Computed values

Calculations on the aqueous cleavage of the Si-H bond of SiH(SiH3)2-H (a cluster model of silicon) by water (no further explicit waters, etchant at 1 mol/L, direct path with no adduct) with PBE0-D3(BJ)/SMD//B3LYP-D4 (remark: this method missed its lab check) yield a Gibbs free energy of the reactant complex relative to the separated reactants at 25 °C of 9.2 kJ/mol, a ΔG‡ vs. separated reactants (Si–O formation, Si–H cleavage, H transfer, 25 °C) of 172.9 kJ/mol and a Gibbs free energy of the product complex relative to the separated reactants at 25 °C of -23.8 kJ/mol.
Calculations on Sn in place of one Nb atom 0.7 Å below the Si-terminated NbSi2(10-12) surface (Sn relaxes off the site) with rev-vdW-DF2 (remark: this method missed its lab check on pure metals) yield an E$_{sub}$ (Sn replacing Nb, solid α-Sn and solid Nb references) of 1.43 eV and a segregation energy relative to the equivalent site 4.1 Å below the surface (negative if this site is favored) of -3.08 eV.
Calculations on the bond scission of adsorbed SiH$_2$Br$_2$ that gives SiH$_2$Br* and Br* on molybdenum (110) with rev-vdW-DF2 (remark: it probably has a faster way to split; further bonds break past the saddle) yield a breaking Si-Br bond distance at the TS of 2.69 Å, an abs(ν$_{imag}$) at the TS, rigid slab of 64 1/cm, a q$_{ads}$(TS), net Bader charge of -0.95 e and a ZPE difference between transition state and initial state of -0.05 eV.
With r2SCAN+rVV10, we obtain for the reaction Si-O + H2O → Si-OH + H-O of one molecule with one Si-O bond in amorphous SiO2 of low density (at one 1.63 Å bond picked for a low transition state and for a low product, with the attacked Si bonded to 4 O, and the leaving O to 2 Si at an angle of 160° to the bond, in the product) (remark: the glass is a bond-switching model) a distance between the attacked Si and the leaving O of 3.29 Å, a d(Si–O) between the attacked atom and the O from the molecule of 1.62 Å, a d(O_molecule–H_transferred) of 1.72 Å and a distance between the leaving O and the transferred H of 0.98 Å.
With B2GP-PLYP-D3(BJ)//ωB97X-D3(BJ), we obtain for gaseous TiI4 (name: titanium tetraiodide) (remark: not checked against measurements) a first adiabatic ionization energy of 9.08 eV and an EA_adiab of 2.53 eV.
Calculations on one added water molecule (whole or as two hydroxyls) in amorphous In-Ga oxide (In:Ga = 1:2) (at a site beside a void where it rests at charge 0 as two hydroxyls, with O bonded to Ga at 1.85 Å, Ga at 2.02 Å, and O bonded to Ga at 1.84 Å, Ga at 1.87 Å, Fermi level at the conduction band minimum, against water vapour) with HISS (remark: a learned potential made the glass; not checked against measurements, and a related check on crystals missed; without dispersion; one site in one model) yield a formation energy of the defect in the 0 charge state of -1.81 eV.
With r²SCAN, we obtain for molybdenum on an aluminum site at an antiphase domain boundary lying on (112) in ruthenium aluminide (RuAl) [Pm$\bar{3}$m] (1/2[11$\bar{1}$] shift, after a sideways translation away from the ideal geometry) (remark: not checked against measurements; may be too low, as whole planes slid) a ΔE$_{seg}$ (site adjacent to the fault plane, nearest position, negative = segregation favored) of 0.089 eV.
With PBEsol (partly with r2SCAN force constants) + T-matrix and Boltzmann transport, we obtain for a sodium-for-zinc substitution (Na$_\text{Zn}$) in indium gallium zinc oxide (ZnInGaO$_4$) [R3m] (ordered structure, -1 charge state, defect concentration 1×10²⁰ cm⁻³, electron-phonon scattering neglected) (remark: the same calculation in r2SCAN missed its lab check on dopants that give free carriers; the defect's scattering is probably a little low; the change in the bonds probably reaches beyond the atoms calculated; the real, disordered material conducts heat much less well) an in-plane (⊥ c) lattice thermal conductivity at 300 K of 23.4 W m⁻¹ K⁻¹ and a κ$_L$ ∥ c at 300 K of 17.6 W m⁻¹ K⁻¹.
With r2SCAN+rVV10//rev-vdW-DF2, we obtain for the dissociation of adsorbed SiCl$_3$OCH(CH$_3$)$_2$ into adsorbed CH$_3$CH(CH$_3$)O and SiCl$_3$ on the Si-terminated C54 TiSi$_2$(111) surface (remark: the same calculation in rev-vdW-DF2 missed its lab check; only an estimate, as no saddle converged) an activation energy (E$_a$) relative to the adsorbed reactant state of 1.46 eV and a transition-state level on the energy profile, with the gas-phase reactant as zero of 0.87 eV.
With HSE06 on r2SCAN geometries, we obtain for an O vacancy holding one H (charge 0; as H on metal; the missing O was bonded to 3 Ga; nearest metals Ga at 1.8 Å, Ga at 1.8 Å, Ga at 2.0 Å, Ga at 3.5 Å and Zn at 3.5 Å) in amorphous multicomponent oxide with In, Ga and Zn cations in a mole ratio of 1:3:2 (remark: not checked against measurements; a learned potential made the glass; it may ionize in a larger cell; this form is never the stable one in HSE06) an overall ESR hyperfine broadening from In, Ga and H nuclei (standard deviation σ) of 78.1 mT, a standard deviation of the full EPR spectrum due to In, Ga and H hyperfine splittings excluding the largest-contributing nucleus of 48.2 mT and a spin-density participation ratio normalised to a cell of about 170 atoms of 0.049.
With scalar-relativistic Hartree-Fock, we obtain for a pair of neutral Cr and Tl atoms in vacuum (lowest state found, head-on (180° c.m. scattering), c.m. energies) (remark: not checked against measurements) a minimum approach distance at an energy of 300 eV of 0.891 Å, a minimum approach distance at an energy of 1000 eV of 0.655 Å and a minimum approach distance at an energy of 3000 eV of 0.4709 Å.
Calculations on bis(tert-butylimido)bis(dimethylamido)molybdenum adsorbed on a full inhibitor layer of aniline (bound by aniline + OH* → C6H6N* + H2O; 4.5 per nm²), less one molecule per cell, on a-Al$_2$O$_3$ slab with 7.2 surface OH per nm² (A = 1.11 nm² per cell) with transition-state theory on rev-vdW-DF2//r2SCAN+rVV10 (remark: not checked against measurements; crowded by its periodic images; one patch of a glass that a learned potential made; the slab has a lower form; with estimated vibrations) yield a common logarithm of k$_{des}$ in s⁻¹ for the molecularly adsorbed species leaving intact at 150 °C of 12.2.
With HSE06, we obtain for SrAu$_2$Sn$_2$ [P4/nmm] (relaxed using the r2SCAN functional) a ρ₀λ product along a (constant mean free path approximation) of 13.8 ×10⁻¹⁶ Ω m², a resistivity–mean free path product for transport along c, constant-λ approximation of 22.9 ×10⁻¹⁶ Ω m² and a ρλ (constant λ, from direction-averaged σ) of 15.9 ×10⁻¹⁶ Ω m².
With scalar-relativistic r2SCAN, we obtain for an isolated pair of neutral Al and W atoms (lowest electronic state found, the interaction energy over the bare nuclei's repulsion) (remark: not checked against measurements; lacks spin-orbit coupling, which matters here) a Coulomb screening function at an internuclear distance of 1.5 Å of 0.00143, a Coulomb screening function at an internuclear distance of 1.6 Å of 0.000983, a Coulomb screening function at an internuclear distance of 1.8 Å of 0.000375, a Coulomb screening function at an internuclear distance of 2 Å of 1.2e-05, a Coulomb screening function at an internuclear distance of 2.2 Å of -0.000183 and a Coulomb screening function at an internuclear distance of 2.4 Å of -0.000308.
Calculations on GeH4 adsorbed on Ru(0001), with a full layer of H in fcc hollows (coverage 0.99 per nm², intact) with r2SCAN+rVV10 yield a shortest nonbonded Ge···Ru distance between adsorbate Ge and surface Ru of 4.32 Å and a maximum change in Ge–H bond length upon adsorption of 0.003 Å.
With rev-vdW-DF2, we obtain for alpha-tungsten hexachloride (remark: not checked against measurements; has imaginary modes) an enthalpy of formation at 298 K from solid W and Cl$_2$ gas at 1 bar (harmonic approximation) of -1.022 eV/atom.
Calculations on the gas-phase dissociative ionization e⁻ + MoCp2H2 → MoCp2H + H⁺ + 2 e⁻ with PBE0-D3(BJ)//ωB97X-D3(BJ) (remark: not checked against measurements) yield a minimum energy thermochemically required for the reaction at 0 K of 16.34 eV.
With HSE06, we obtain for a Tc-on-Hf substitution in m-hafnium(IV) oxide (minimum-energy configuration at every charge state) (remark: not checked against measurements) a relaxation volume in charge state -1 with the Fermi level at the valence band maximum of 0.9 Å^3 and a relaxation volume for q = -1, E$_F$ at the CBM of 0.8 Å^3.
With r2SCAN+rVV10, we obtain for B(NMe2)3 adsorbed on bare Cu(111) (coverage 1.14 per nm², intact) (remark: this method missed its lab check) an adsorbate binding energy E$_b$ (more negative = stronger binding) of -1.00 eV.
Calculations on the gas-phase ion-pair formation e⁻ + Si(NMe2)(OEt) → Si(NMe2)⁺ + OEt⁻ + e⁻ with r2SCAN-D4//ωB97X-D3(BJ) (remark: not checked against measurements) yield a minimum energy thermochemically required for the reaction at 0 K of 9.37 eV.
With HSE06 on r2SCAN geometries, we obtain for an O atom (neighbours Ga at 1.87 Å (which has 4 O), In at 2.14 Å (5 O), In at 2.14 Å (4 O); 2.34 Å from the defect) at an O vacancy (charge +1; the missing O was bonded to 2 In and 1 Ga; nearest metals Ga at 1.7 Å, In at 1.9 Å, In at 2.7 Å, Ga at 3.1 Å and Ga at 3.3 Å) in amorphous ternary oxide containing indium and gallium in a mole ratio of 1 to 1 (remark: not checked against measurements; a learned potential made the glass; this form is never the stable one in HSE06) a contact hyperfine parameter for O-17 of -46.7 MHz, a principal value of A(¹⁷O) with the smallest magnitude of -33.6 MHz, an intermediate-magnitude principal value of the ¹⁷O hyperfine tensor of -34.0 MHz and a largest-magnitude principal component of the oxygen-17 hyperfine interaction of -72.4 MHz.
With LAK, we obtain for rhodplumsite (Rh$_3$Pb$_2$S$_2$) (relaxed using the r2SCAN functional) a ⟨v$_F$⟩ of 3.37 ×10⁵ m/s.
With HSE06, we obtain for interstitial Na in WO3 [P21/c] (remark: a lower state may be missing; this method missed its lab check) an upper limit of the stable charge-state range of 1 e and a lowest thermodynamically stable charge state of 0.00 e.
With PBEsol, we obtain for a magnesium-for-carbon substitution (Mg$_\text{C}$) in 4H-silicon carbide [P6$_3$mc] (4H structure, C(k) site, charge state 0, Mg off-site as in an interstitial–vacancy complex) (remark: from a small supercell, whose images affect the defect strongly) a Mg–Si distance for the 3rd nearest Si atom among the neighbors of Mg and of its initial site of 2.28 Å, a k$_{stretch}$(Mg–Si) for the 3rd closest Si to Mg among those adjacent to it or to its initial site of 11.1 eV/Å², a magnesium–silicon separation for the 4th closest Si in the combined coordination environment of Mg and its unrelaxed site of 2.77 Å and a Mg–Si bond-stretching force constant (4th closest Si atom among the neighbours of Mg and of its original site) of 2.2 eV/Å².
With HSE06, we obtain for Cu migration by the interstitial mechanism in wurtzite ZnO [P63mc] (path: the lowest for long-range travel within one plane, charge +1) (remark: not checked against measurements) a migration energy of 0.36 eV.
Calculations on hexagonal dinickel phosphide with rev-vdW-DF2 (remark: not checked against measurements) yield an enthalpy of formation at 298 K from solid Ni and black phosphorus (harmonic approximation) of -0.479 eV/atom.
Calculations on a Ga atom (with a share of the trapped electrons; neighbours O at 1.88, 1.89 and 1.95 Å; nearest metal Ga at 2.77 Å; 1.53 Å from the defect) at an O vacancy (charge 0; the missing O was bonded to 2 In and 2 Ga; nearest metals Ga at 1.5 Å, Ga at 1.9 Å, In at 2.4 Å, In at 2.5 Å and Zn at 3.5 Å) in amorphous multicomponent oxide with In, Ga and Zn cations in a mole ratio of 4:2:3 with r²SCAN (remark: such values missed their lab check; a learned potential made the glass; it may ionize in a larger cell) yield a C_Q(⁷¹Ga) of 16.1 MHz and an asymmetry η$_Q$ of the quadrupole coupling tensor of 0.67.
Calculations on perovskite LaLuO3 ((001) film at 0% biaxial strain, space group Pnma, pseudocubic axes a ≤ b, single domain at 0 K and fixed strain) with PBEsol (remark: not checked against measurements) yield a min. principal dielectric constant (static) of 26.6, an intermediate principal static relative permittivity of 30.2 and a largest principal component of the total (electronic + ionic) static dielectric tensor of 36.0.
With r²SCAN, we obtain for interstitial O in amorphous In-Ga-Zn oxide (In:Ga:Zn = 1:1:2) (at a site where it rests at charge 0 as a peroxide ion, with O bonded to Zn at 2.01 Å, In at 2.17 Å, and O bonded to Zn at 1.97 Å, In at 2.29 Å) (remark: a learned potential made the glass; not checked against measurements, and a related check on crystals missed; the RPA puts such levels lower in energy; one site in one model; includes a lasting rearrangement of the glass) a (0/2−) defect level below the bottom of the conduction band of 0.78 eV.
Calculations on [Si(C$_2$H$_3$O$_2$)$_2$(OH)$_2$] dissolved in water (tetrahedral, singlet, ligand bound by 2 carboxyl O; ligand, in any protonation state: acetate) with ωB97M-V/SMD//B3LYP-D4 with no outer waters yield a Si–O(carboxyl) Wiberg bond index of 0.64 and a WBI of the Si–O(hydroxide) bond of 0.80.
Calculations on an O atom (bonded to 3 In and 1 Zn; 3.45 Å from the defect) at an O vacancy (charge 0; the missing O was bonded to 1 In, 1 Ga and 2 Zn; nearest metals Ga at 1.5 Å, In at 2.0 Å, Zn at 2.1 Å, Zn at 2.8 Å and Zn at 2.9 Å) in amorphous multicomponent oxide with In, Ga and Zn cations in a mole ratio of 5:1:6 with r²SCAN (remark: such values missed their lab check; a learned potential made the glass) yield a ¹⁷O quadrupolar coupling constant C_Q of 2.49 MHz and an asymmetry η$_Q$ of the quadrupole coupling tensor of 0.36.
With PBEsol on HSE06 geometries, we obtain for an O vacancy with added F (charge -1; 1.1 Å into the amorphous Al2O3 from the interface; nearest its centre are F at 0.0 Å, Al at 1.7 Å and Al at 1.8 Å) in a stack of bilayer of a-Al$_2$O$_3$ on top of a-SiO$_2$ (remark: atoms' shifts narrowly missed their lab check; one small model of the interface; atoms move off their sites) a defect-induced initial-state ΔE$_B$(Al 2p) for one atom at a distance of 3.2 Å from the defect center of -0.44 eV, a defect-induced initial-state ΔE$_B$(Al 2p) for one atom at a distance of 3.3 Å from the defect center of -0.52 eV, a defect-induced initial-state ΔE$_B$(O 1s) for one atom at a distance of 3.5 Å from the defect center of -0.32 eV and a defect-induced initial-state ΔE$_B$(Al 2p) for one atom at a distance of 3.5 Å from the defect center of -0.69 eV.